DFT results

| Formula | System | Method | Remark | BE(W 4f7/2) relative to the Fermi edge with single-line experimental calibration [eV] | W 4f7/2 chemical shift referenced to the substrate's own W 4f7/2 line [eV] |
|---|---|---|---|---|---|
| bare W(110) | surface W atom (bonded to H and 10 W; level with the adsorbate-free surface's top heavy atom; one of 2 alike) beside the adsorbed product of the step aniline → NHPh* + H* (aniline dissociates at a bond to H), coverage 0.88 per nm² | RPBE ΔSCF on r²SCAN+rVV10 geometries | its lab check passed, but had no case like this; the product may have lower forms | 31.20 | -0.19 |